Simulation summary

## SnSi2CGe2 [P3m1], neutral H interstitial, under -2% of biaxial strain in the (0001) plane (on the ordered crystal's own axes), 54-atom cell, from the pure elements
r2SCAN+D3(BJ)-ATM results
remark: doubtful
E_f: 1.00 eV

## PbSi2C3 [P63mc], neutral C-on-Si antisite (site 2 of 2), 36-atom cell, from the pure elements
PBEsol+D3(BJ) results
remark: doubtful: it includes the strain energy of another functional's geometry
E_f: 4.62 eV